First-principles data

compound & case & theory & remark & result \\
\hline
the reaction cyclo[CH(O)CHCHCHCH]* + O* → cyclo[CCHCH(O)CHCH]* + OH* on Rh(100) & - & r2SCAN+rVV10//rev-vdW-DF2 & the same calculation in rev-vdW-DF2 missed its lab check & activation energy E$_a$ (reference: reactants adsorbed separately) 1.54 eV \\
reaction Hf(N(CH3)2)(NH2)(Cp)* + H* → Hf(NH2)(Cp)* + HN(CH3)2* on Hf/N-terminated HfN(100) & - & rev-vdW-DF2 & this method missed its lab check; the saddle is only one stage's, and another may be higher; DFT didn't follow the whole path & activation energy E$_a$ (reference: reactants adsorbed separately) 2.07 eV \\
Ni(CH$_2$CHCH$_2$)$_2$(a) + H(a) → Ni(CH$_2$CHCH$_2$)(a) + CH$_3$CHCH$_2$(a) on NiAl(100) (Al-terminated) & - & RPBE//rev-vdW-DF2 & only an estimate, as no saddle converged & activation energy E$_a$ (reference: reactants adsorbed separately) 0.86 eV \\
reaction Ni(tmeda)Cl2* + H* → Ni(tmeda)Cl* + HCl* on Al-terminated Ni2Al3(10-11) & tmeda: tetramethylethylenediamine & rev-vdW-DF2 & this method missed its lab check; the path may rise further; only an estimate, as no saddle converged & activation energy E$_a$ (reference: reactants adsorbed separately) 2.99 eV \\
reaction Ir(acac)(CO)2* + H* → Ir(CO)2* + Hacac* on Ir(211) precovered with 5.5 H per nm² & 1.82 nm² cell, Hacac: acetylacetone (enol), acac: acetylacetonate & rev-vdW-DF2 & this method missed its lab check on clean surfaces' barriers; an adsorbed state may be short-lived; the barrier may be too low, as DFT didn't follow the whole path; DFT didn't follow the whole path & activation energy E$_a$ (reference: reactants adsorbed separately) 1.01 eV \\
Al(N(CH$_3$)$_2$)3* + CuI* → Al(N(CH$_3$)$_2$)3I* + Cu* on the Al/Cu-terminated (101) surface of θ-CuAl$_2$ & - & r2SCAN+rVV10//rev-vdW-DF2 & the same calculation in rev-vdW-DF2 missed its lab check; the path may rise further; only an estimate, as no saddle converged & activation energy E$_a$ (reference: reactants adsorbed separately) 1.43 eV \\
reaction Al(C2H5)3Cl* + ZrCp2Cl* → Zr(C2H5)Cp2Cl* + Al(C2H5)2Cl* on Al-terminated D023-ZrAl3(110) & - & RPBE//rev-vdW-DF2 & the path's real top is probably higher; only an estimate, as no saddle converged & activation energy E$_a$ (reference: reactants adsorbed separately) 1.02 eV \\
the reaction CH3OH* + F* → CH3O* + HF* on Pt(111) & - & optB88-vdW//rev-vdW-DF2 & the same calculation in rev-vdW-DF2 missed its lab check; a lower minimum lies just before the saddle; the top lies below the separated reactants or products & activation energy E$_a$ (reference: reactants adsorbed separately) 0.02 eV \\
SiH$_4$* + I* → SiH$_3$* + HI* on Mo/Si-terminated tetragonal MoSi$_2$(110) & - & r2SCAN+rVV10//rev-vdW-DF2 & the same calculation in rev-vdW-DF2 missed its lab check & activation energy E$_a$ (reference: reactants adsorbed separately) 1.74 eV \\
HCl_ads + O_ads -> OH_ads + Cl_ads on RuAl(110) (mixed Al/Ru-terminated) & - & r2SCAN+rVV10//rev-vdW-DF2 & the same calculation in rev-vdW-DF2 missed its lab check; the slab's lower magnetic state isn't used; the top lies below the separated reactants or products & activation energy E$_a$ (reference: reactants adsorbed separately) -0.06 eV \\
reaction Cu(acac)2* + H* → Cu(acac)* + Hacac* on Al/Cu-terminated η2-CuAl(001) (axes b < c < a) & Hacac: acetylacetone (enol), acac: acetylacetonate & r2SCAN+rVV10//rev-vdW-DF2 & the same calculation in rev-vdW-DF2 missed its lab check; the path's real top is probably higher; only an estimate, as no saddle converged & activation energy E$_a$ (reference: reactants adsorbed separately) 1.74 eV \\
reaction H2O* + O* → 2 OH* on Si-terminated TaSi2(10-12) precovered with 11.8 O per nm² & supercell area of 1.53 nm² & rev-vdW-DF2 & this method missed its lab check on clean surfaces' barriers; the surface itself rearranges; the layer rearranges into a lower form than its reference; the layer has a lower arrangement that the search missed; the barrier may be too low, as DFT didn't follow the whole path & activation energy E$_a$ (reference: reactants adsorbed separately) 0.49 eV; reverse reaction barrier with respect to separately adsorbed products 2.36 eV \\
the reaction MoOCl4* + Si* → MoOCl3* + SiCl* on Si-terminated Mo3Si(110) precovered with 8.9 Si per nm² & 1.35 nm² cell & RPBE//rev-vdW-DF2 & an adsorbed state may be short-lived; it may split as it lands; only an estimate, as no saddle converged; the top lies below the separated reactants or products & activation energy E$_a$ (reference: reactants adsorbed separately) -0.36 eV \\
surface reaction RuCl₄(ads) + Al(ads) → RuCl₃(ads) + AlCl(ads) on Ru(0001) bearing 13.8 preadsorbed Al per nm² & in-plane cell area 1.02 nm² & optB88-vdW//rev-vdW-DF2 & the same calculation in rev-vdW-DF2 missed its lab check on clean surfaces' barriers; the surface itself rearranges; the barrier may be too low, as DFT didn't follow the whole path & activation energy E$_a$ (reference: reactants adsorbed separately) 0.89 eV; difference in gas-referenced transition-state energy between the covered and clean surfaces (covered − clean) 1.35 eV \\
surface reaction MoF$_6$(ads) + Zn(ads) → MoF$_5$(ads) + ZnF(ads) on Mo(110) bearing 14.3 preadsorbed Zn per nm² & supercell area of 1.12 nm² & rev-vdW-DF2 & this method missed its lab check on clean surfaces' barriers; the barrier may be too low, as DFT didn't follow the whole path; DFT didn't follow the whole path & activation energy E$_a$ (reference: reactants adsorbed separately) 0.37 eV \\
reaction Ni(tmeda)Cl2* + Al(CH3)2* → Ni(tmeda)Cl* + Al(CH3)2Cl* on Ni(111) & tmeda: tetramethylethylenediamine & r2SCAN+rVV10//rev-vdW-DF2 & the same calculation in rev-vdW-DF2 missed its lab check; the path may rise further; only an estimate, as no saddle converged; the top lies below the separated reactants or products & activation energy E$_a$ (reference: reactants adsorbed separately) -0.13 eV \\
reaction TiCpCl3* + H* → TiCpCl2* + HCl* on Al-terminated γ-TiAl(110) precovered with 6.6 H per nm² & supercell area of 1.37 nm² & r2SCAN+rVV10//rev-vdW-DF2 & the same calculation in rev-vdW-DF2 missed its lab check on clean surfaces' barriers; the energy of spin polarization is rev-vdW-DF2's; the layer rearranges into a lower form than its reference; the layer has a lower arrangement that the search missed; the path's real top is probably higher; only an estimate, as no saddle converged; the slab's lower magnetic state isn't used & activation energy E$_a$ (reference: reactants adsorbed separately) 1.53 eV \\
TiI₄* + Si* → SiI* + TiI₃* on Ti₅Si₃(0001) (mixed Si/Ti termination) & - & optB88-vdW//rev-vdW-DF2 & the same calculation in rev-vdW-DF2 missed its lab check; the program warned about an electronic state; only an estimate, as no saddle converged & activation energy E$_a$ (reference: reactants adsorbed separately) 0.49 eV \\
reaction SiCH3* + H* → CH4* + Si* on Ni/Si-terminated NiSi(010) (axes b < a < c) & - & r2SCAN+rVV10//rev-vdW-DF2 & the same calculation in rev-vdW-DF2 missed its lab check & activation energy E$_a$ (reference: reactants adsorbed separately) 2.14 eV \\
reaction TiCpCl3* + SiH3* → TiCpCl2* + SiH3Cl* on Si/Ti-terminated C54-TiSi2(131) (axes a < b < c) & - & optB88-vdW//rev-vdW-DF2 & the same calculation in rev-vdW-DF2 missed its lab check; a much lower path may exist & activation energy E$_a$ (reference: reactants adsorbed separately) 1.86 eV \\
the reaction HfI4* + SiCl3* → HfI3* + SiCl3I* on Si-terminated HfSi(210) (axes b < c < a) & - & RPBE//rev-vdW-DF2 & close to its periodic image, so may depend on the cell's size; the barrier may be too low, as DFT didn't follow the whole path; a much lower path may exist & activation energy E$_a$ (reference: reactants adsorbed separately) 1.77 eV \\
reaction Si3H8* + Cl* → SiH3SiH2SiH2* + HCl* on Si-terminated PtSi(011) (axes b < a < c) precovered with 6.3 Cl per nm² & supercell area of 1.58 nm² & optB88-vdW//rev-vdW-DF2 & the same calculation in rev-vdW-DF2 missed its lab check on clean surfaces' barriers; the layer rearranges into a higher form than its reference, and a lower one may exist & activation energy E$_a$ (reference: reactants adsorbed separately) 1.80 eV \\
the reaction Zn(C2H5)2* + WCl5* → Zn(C2H5)2Cl* + WCl4* on W(110) & - & optB88-vdW//rev-vdW-DF2 & the same calculation in rev-vdW-DF2 missed its lab check; only an estimate, as no saddle converged; the top lies below the separated reactants or products & activation energy E$_a$ (reference: reactants adsorbed separately) 0.45 eV \\